Calculated properties

1. ScCuGa2 [R-3m]: GGA-PBEsol min. optical phonon freq. at Γ (imag. as negative) 102.0 cm^-1, phonon-limited in-plane resistivity ρab at 300 K 20.37 uOhm cm, phonon contribution to the c-axis resistivity at 300 K 24.54 uOhm cm, λ 0.436, average distance an electron travels between collisions at 300 K 6.291 nm
2. tetragonal Hf5Hg [P4/mmm]: HSE min. optical phonon freq. at Γ (imag. as negative) 62.11 cm^-1
3. monoclinic TlPF4 [C2]: r²SCAN min. optical phonon freq. at Γ (imag. as negative) 46.87 cm^-1, average high-frequency dielectric constant 2.554, polarization-averaged long-wavelength refractive index 1.598
4. monoclinic MgCd3Te4 [C2/m]: r²SCAN (remark: doubtful: the cells may differ in a second way, such as a distortion that only some of them made, so their differences needn't come from the stated change) min. optical phonon freq. at Γ (imag. as negative) 26.10 cm^-1
5. tetragonal Y2ZrInN [P4/mmm]: SevenNet-0 (machine-learned potential) min. optical phonon freq. at Γ (imag. as negative) 54.77 cm^-1
6. monoclinic GaB3Sb2As2 [Cm]: GGA-PBEsol min. optical phonon freq. at Γ (imag. as negative) 34.12 cm^-1
7. BaCrNiAs2 [I-4m2], at 16 GPa: GGA-PBEsol min. optical phonon freq. at Γ (imag. as negative) 132.7 cm^-1
8. triclinic AlGaNP [P1]: GGA-PBEsol min. optical phonon freq. at Γ (imag. as negative) 106.2 cm^-1